First-principles data

a calculation of effective masses (r2SCAN on HSE06's structure, without spin-orbit coupling) predicts that alpha-sodium monouranate has an electron density-of-states effective mass of 17.04 m_0, a hole DOS mass of 3.34 m_0, a ⟨m_h*⟩ of 3.35 m_0, a minimum interband spacing to the next-higher band over near-edge electron states of 0.00 eV, an electron effective mass in the lightest direction of 5.15 m_0 and an energy separation between the CBM and the opposite-spin conduction band edge of 0.00 eV.
r2SCAN predicts that the double perovskite La2MnTiO6(111) surface has a γ_surf of 1.07 J/m2.
r2SCAN predicts that Ca2ZnN2 [I4/mmm] has a shear modulus μ of 49 GPa and a modulus of elasticity in tension of 124 GPa.
r2SCAN gives Y2Cu3Al5 [Ibam] a V/N of 17.5 Å3/atom.
the study of a defect (r2SCAN, against HSE06's band edges) gives the C interstitial (C_i) in enargite-type copper selenophosphate a defect formation enthalpy at mid-gap E_F under the growth conditions most favourable to the defect of 3.34 eV and an interstitial E_f at E_F = E_g/2 (elemental chemical potential) of 3.34 eV.
r2SCAN gives Ag2ZnSnS4 [I-4] a V/N of 23.0 Å3/atom.
r2SCAN+D4 gives a (010)-oriented surface of germanium diarsenide (GeAs2) [Pbam] a γ_surf of 0.16 J/m2.
r2SCAN gives the NiPdTe(210) surface [Pnma] (spin polarisation off) a work function Φ of 4.59 eV.
LDA gives the Ir3Si2(0001) surface [P-3m1] a γ_surf of 2.53 J/m2.
r2SCAN+U (on a learned potential's structures, which DFT didn't relax again where its forces were small, with any size correction from that potential's own relaxations) gives MgCrTi(PO4)3 [R3c] a migration energy E_m for 3D diffusion of H_i of 0.914 eV.
r2SCAN gives the Hf4PdCu(001) surface [Cmmm] a γ_surf of 2.01 J/m2.
r2SCAN predicts that ScInGaAlO6 [Pna2_1] (spin polarisation off) has a calculated E_gap of 3.64 eV.
r2SCAN predicts that SnIrSe [Pbca] has a bulk modulus of 133 GPa.
r2SCAN predicts that HoIn [Pm-3m] has a bulk modulus of 64 GPa.
the study of adsorption in HSE06 (starting from r2SCAN's structures) predicts that the Cu2C3Se3(110) surface [P-1] has a DFT-HSE06 adsorption energy of atomic hydrogen of 0.006 eV, a HSE06 adsorption energy of CO of -0.66 eV and a HSE06 adsorption energy difference E_ads(H) − E_ads(CO) of 0.66 eV.
r2SCAN gives the ordered Mg0.5Cd0.5(011) surface [Pmma] a work function Φ of 3.87 eV.